Simulation summary

Compound; Symmetry; Functional; Result; lab value
Cd3CrTe4; #121; DFT-r2SCAN; "calculated density 5.48 g/cm³; energy above the convex hull of competing phases 96 meV atom⁻¹; E_coh 2.40 eV/atom; DOS at EF 0.56 per eV per atom"; -
LiZrSb; #129; DFT-r2SCAN; "calculated density 5.02 g/cm³; E_coh 3.84 eV/atom; DOS at EF 0.66 per eV per atom"; -
K2CuMnFeS4; P4222; DFT-r2SCAN; "calculated density 3.25 g/cm³; energy above the convex hull of competing phases 3 meV atom⁻¹; E_coh 3.85 eV/atom"; -
K2BaI4; #227; DFT-r2SCAN; "calculated density 3.12 g/cm³; energy above the convex hull of competing phases 107 meV atom⁻¹; E_coh 3.02 eV/atom"; K2BaI4 (I-43d): density 4.12 g/cm³ (Eu2+-doped)
NaLiAu2P2; #164; DFT-PBE; "calculated density 6.72 g/cm³; energy above the convex hull of competing phases 88 meV atom⁻¹; E_coh 2.95 eV/atom; DOS at EF 0.61 per eV per atom"; -
Cs2RhCl4F2; #139; r²SCAN+rVV10; "calculated density 3.80 g/cm³; energy above the convex hull of competing phases 33 meV atom⁻¹; E_coh 3.45 eV/atom"; -
CuHgTeI; #26; r²SCAN+rVV10; "calculated density 7.03 g/cm³; E_coh 2.39 eV/atom"; -
ZrSiS; #129; DFT-PBE; "calculated density 4.89 g/cm³; energy above the convex hull of competing phases -90 meV atom⁻¹; E_coh 5.84 eV/atom; DOS at EF 0.14 per eV per atom"; density 4.96 g/cm³ (tetragonal, calculated from X-ray cell)